Simulation summary

non-crystalline Al$_2$O$_3$ with 7.2 surface OH groups per square nanometer, reaction O-[C3H9Si]* + HfCl4 → O-HfCl3* + [C3H9Si]Cl at a full inhibitor layer of (dimethylamino)trimethylsilane (bound by SiMe3(NMe2) + H* → SiC3H9* + C2H7N; 2.7 per nm²), 1.11 nm² cell, gas at 10 Pa; transition-state theory on optB88-vdW//r2SCAN+rVV10 (remark: not checked against measurements; one patch of a glass that a learned potential made; the slab has a lower form; with estimated vibrations); log10 of the net rate per site in s⁻¹ at 150 °C, ignoring competing reactions -6.0; log10 of the net rate per site in s⁻¹ at 250 °C, ignoring competing reactions -5.2; log10 of the net rate per site in s⁻¹ at 350 °C, ignoring competing reactions -4.6
bare TiN(100), reaction WF6 → WF6* (between the inhibitors) at a full inhibitor layer of butanethiol (bound by BuSH → C4H9S* + ½ H2; 5.6 per nm²), less one molecule per cell,, 1.78 nm² cell, gas at 10 Pa; transition-state theory on optB88-vdW//r2SCAN+rVV10 (remark: not checked against measurements; from a constrained structure, not a true saddle; the inhibitors move aside, over an unknown barrier; the product can fall back, so it assumes a further step that takes 1 s; the reference layer relaxed to a lower form; the top may be a constrained point on the way into the layer; with estimated vibrations); log10 of the net rate per site in s⁻¹ at 250 °C, ignoring competing reactions 0.5; log10 of the net rate per site in s⁻¹ at 400 °C, ignoring competing reactions -2.7; log10 of the net rate per site in s⁻¹ at 550 °C, ignoring competing reactions -4.8